Simulation summary

compound & case & functional & remark & result \\
\hline
an isolated pair of neutral K and Br atoms & lowest electronic state found, relative to the separate atoms & scalar-relativistic CCSD(T) & not checked against measurements & interaction energy (1.5 Å apart) 21.14 eV; interaction energy (1.6 Å apart) 14.55 eV; interaction energy (1.8 Å apart) 5.762 eV; interaction energy (2 Å apart) 0.815 eV; interaction energy (2.2 Å apart) -1.830 eV; interaction energy (2.4 Å apart) -3.138 eV \\
pair of neutral F and Kr atoms in vacuum & lowest electronic state found, relative to the separate atoms & scalar-relativistic LDA & not checked against measurements & interaction energy (0.15 Å apart) 10725.8 eV; interaction energy (0.2 Å apart) 6237.6 eV; interaction energy (0.25 Å apart) 3988.2 eV; interaction energy (0.3 Å apart) 2626.4 eV; interaction energy (0.35 Å apart) 1786.2 eV; interaction energy (0.4 Å apart) 1253.7 eV \\
pair of neutral Rb and Ir atoms in vacuum & lowest electronic state found, relative to the separate atoms & scalar-relativistic PBE0 & not checked against measurements & interaction energy (0.35 Å apart) 9668.8 eV; interaction energy (0.4 Å apart) 6654.8 eV; interaction energy (0.45 Å apart) 4686.6 eV; interaction energy (0.5 Å apart) 3325.8 eV; interaction energy (0.6 Å apart) 1759.5 eV; interaction energy (0.7 Å apart) 1009.8 eV \\
pair of neutral Ba and Ir atoms in vacuum & lowest electronic state found, relative to the separate atoms & scalar-relativistic PBE0 & not checked against measurements; lacks spin-orbit coupling, which matters here & interaction energy (2 Å apart) -2.242 eV; interaction energy (2.2 Å apart) -3.329 eV \\
pair of neutral Te and I atoms in vacuum & lowest electronic state found, relative to the separate atoms & scalar-relativistic LDA & not checked against measurements & interaction energy (0.8 Å apart) 780.7 eV; interaction energy (0.9 Å apart) 497.8 eV; interaction energy (1 Å apart) 319.4 eV; interaction energy (1.1 Å apart) 209.2 eV; interaction energy (1.2 Å apart) 140.2 eV; interaction energy (1.3 Å apart) 95.44 eV \\
pair of neutral B and Cd atoms in vacuum & lowest electronic state found, relative to the separate atoms & scalar-relativistic ωB97M-V & not checked against measurements & interaction energy (0.125 Å apart) 10927.8 eV; interaction energy (0.15 Å apart) 7948.4 eV; interaction energy (0.2 Å apart) 4705.2 eV; interaction energy (0.25 Å apart) 2977.2 eV; interaction energy (0.3 Å apart) 1956.7 eV; interaction energy (0.35 Å apart) 1336.3 eV \\
an isolated pair of neutral C and Zn atoms & lowest electronic state found, relative to the separate atoms & scalar-relativistic Hartree-Fock & not checked against measurements & interaction energy (0.4 Å apart) 736.8 eV; interaction energy (0.45 Å apart) 530.5 eV; interaction energy (0.5 Å apart) 378.0 eV; interaction energy (0.6 Å apart) 201.2 eV; interaction energy (0.7 Å apart) 115.3 eV; interaction energy (0.8 Å apart) 70.34 eV \\
an isolated pair of neutral Mg and Ti atoms & lowest electronic state found, relative to the separate atoms & scalar-relativistic LDA & not checked against measurements & interaction energy (1 Å apart) 65.33 eV; interaction energy (1.1 Å apart) 42.46 eV; interaction energy (1.2 Å apart) 27.75 eV; interaction energy (1.3 Å apart) 18.47 eV; interaction energy (1.4 Å apart) 12.64 eV; interaction energy (1.5 Å apart) 8.829 eV \\
an isolated pair of neutral Ar and Mn atoms & lowest electronic state found, relative to the separate atoms & scalar-relativistic ωB97M-V & not checked against measurements & interaction energy (1.1 Å apart) 49.97 eV; interaction energy (1.2 Å apart) 34.37 eV; interaction energy (1.3 Å apart) 23.89 eV; interaction energy (1.4 Å apart) 16.66 eV; interaction energy (1.5 Å apart) 11.78 eV; interaction energy (1.6 Å apart) 8.275 eV \\
pair of neutral I and Ir atoms in vacuum & lowest electronic state found, relative to the separate atoms & scalar-relativistic CCSD(T) & not checked against measurements & interaction energy (0.5 Å apart) 4369.2 eV; interaction energy (0.6 Å apart) 2440.1 eV; interaction energy (0.7 Å apart) 1410.9 eV; interaction energy (0.8 Å apart) 839.1 eV; interaction energy (0.9 Å apart) 519.5 eV; interaction energy (1 Å apart) 330.0 eV \\
pair of neutral Y and Zr atoms in vacuum & lowest electronic state found, relative to the separate atoms & scalar-relativistic ωB97M-V & not checked against measurements & interaction energy (1.3 Å apart) 55.81 eV; interaction energy (1.4 Å apart) 36.05 eV; interaction energy (1.5 Å apart) 22.99 eV; interaction energy (1.6 Å apart) 14.14 eV; interaction energy (1.8 Å apart) 4.422 eV; interaction energy (2 Å apart) 0.700 eV \\
pair of neutral Y and Pd atoms in vacuum & lowest electronic state found, relative to the separate atoms & scalar-relativistic PBE0 & not checked against measurements & interaction energy (0.7 Å apart) 884.2 eV; interaction energy (0.8 Å apart) 530.2 eV; interaction energy (0.9 Å apart) 315.2 eV; interaction energy (1 Å apart) 189.7 eV; interaction energy (1.1 Å apart) 116.0 eV; interaction energy (1.2 Å apart) 71.50 eV \\